HSE06@PBE gives a sheet of ordered MoSe$_{0.5}$Te$_{1.5}$ a theoretical smallest direct gap of 1.675 eV.
PBEsol gives Sn2HfTiO6 (space group I4mm) (at 8 GPa) a theoretical smallest direct gap of 1.903 eV.